First-principles data

crystal	system	method	remark	¹⁷O quadrupolar coupling constant C_Q [MHz]	quadrupole asymmetry parameter η
a-InGaZnO$_{4}$ (cooling rate 270 K/ps)	O atom (neighbours Ga at 1.96 Å (which has 4 O), Zn at 2.04 Å (4 O), Zn at 2.05 Å (4 O), In at 2.12 Å (5 O); 2.32 Å from the defect) at an O vacancy (charge +2; the missing O was bonded to 2 In and 1 Zn; nearest metals Zn at 2.0 Å, In at 2.5 Å, In at 2.6 Å, Zn at 2.8 Å and Zn at 3.0 Å)	LAK on r2SCAN geometries	such values missed their lab check; a learned potential made the glass; includes a lasting rearrangement of the glass	-2.07	0.45